Calculated properties

Crystal	Space group	System	Functional	Remark	Formation energy from the elements [eV/atom]	experiment
orthorhombic ordered Hf₀.₅Zr₀.₅O₂	Cmmm	-	GGA-PBEsol	doubtful: it includes the strain energy of another functional's geometry	-3.55	-
ZrV2TaSi8	C222	-	PET-OMat-S (machine-learned potential)	-	-0.43	-
tetragonal GeSb₂S₄	I4̄m2	-	PET-OMat-S (machine-learned potential)	-	-0.14	-
6H-SiC	P6₃mc	P63mc before relaxation	AM05	-	-0.26	formation enthalpy -65.2 kJ/mol (6H, 298 K)
orthorhombic Cs₂Zn₃GeAs₄	C222	-	PET-OMat-S (machine-learned potential)	-	-0.34	-
tetragonal Ti₂HgN₂	P4mm	-	LDA	-	-1.08	-
K2PtSi2	P-3m1	-	r²SCAN	-	-0.07	-
cubic AgPbLaTeO₆	F4̄3m	-	GGA-PBE	-	-1.31	-
monoclinic SnGeSb₄Se₈	Cm	-	r²SCAN	doubtful: it includes the strain energy of another functional's geometry	-0.22	-
trigonal In₂GaP₂As	P3̄m1	-	PET-MAD-S 1.6 (machine-learned potential)	-	-0.06	-
In3AlSb3As	Pm	-	PET-OMat-S (machine-learned potential)	-	-0.13	-
trigonal Au₃InBi₄	P3̄m1	-	GGA-PBE	doubtful: it includes the strain energy of another functional's geometry	-0.01	-
tetragonal Pb₂ZrSnO₆	P4mm	-	BLYP	-	-2.06	-
monoclinic In₄AuAlAs₅P	Cm	-	GGA-PBE	-	-0.16	-
rhombohedral CuMnS₂	R3̄m	-	GGA-PBE	not the ground state	-0.36	-
tetragonal NiCu₂Zn	P4/mmm	-	MACE-MPA-0 (machine-learned potential)	-	-0.11	-
tetragonal Ba₂SnTiO₆	P4mm	-	r²SCAN	-	-2.96	-
rhombohedral SnGeSTe	R3m	-	PET-OMat-S (machine-learned potential)	-	-0.24	-
monoclinic NbPtSe₂Te₂	Pm	-	PBE+D3(BJ)	-	-0.41	-
InGaAl2O6	R3	-	MACE-MPA-0 (machine-learned potential)	-	-2.47	-
trigonal WMoS₂Se₂	P3m1	-	LDA	-	-0.87	-
NaLaSn2O6	Fm-3m	-	rSCAN	-	-2.30	-
monoclinic ordered Mg₀.₅Zn₀.₅O	C2/m	-	r2SCAN+D3(BJ)	-	-2.30	-
HfTiSi2O8	P2	-	GGA-PBE	-	-2.84	-
orthorhombic Ti₃Ni₃Ga₂B	Amm2	-	r²SCAN	doubtful: it includes the strain energy of another functional's geometry	-0.36	-
tetragonal Ba₂SrHf₃O₉	P4/mmm	-	revPBE	doubtful: it includes the strain energy of another functional's geometry	-3.30	-
trigonal In₂MgHfSe₄	P3̄m1	-	GGA-PBE	doubtful: it includes the strain energy of another functional's geometry	-0.70	-
Tl2MnGeTe4	I-42m	-	PET-OMat-S (machine-learned potential)	-	-0.21	-
trigonal YScN₂	P3m1	-	r2SCAN+rVV10	doubtful: it includes the strain energy of another functional's geometry	-2.14	-
CdTe2	Pa-3	-	rSCAN	-	-0.30	-
monoclinic Ge₄SSeTe₂	Pm	-	rSCAN	doubtful: it includes the strain energy of another functional's geometry	-0.09	-
tetragonal RbCd₂AsSe	I4̄m2	-	GGA-PBE	-	-0.46	-